According to LAK ΔSCF on r²SCAN geometries, a Zn atom (neighbours O at 1.89, 1.91 and 1.93 Å; nearest metal In at 3.22 Å; 3.29 Å from the defect) at interstitial H (charge +1; as a hydroxyl; nearest metals Zn at 2.4 Å, Ga at 2.5 Å, Zn at 2.7 Å, Zn at 3.3 Å and Zn at 3.3 Å) in a-InGaZnO4 at a low density of 4.75 g/cm³ (remark: not checked against measurements; a learned potential made the glass; includes a lasting rearrangement of the glass; without the cell's charged background, about 0.2 eV higher per unit of positive charge) has a core-level Zn 2p binding-energy shift (relative to its element's mean in the defect-free film) of 0.30 eV.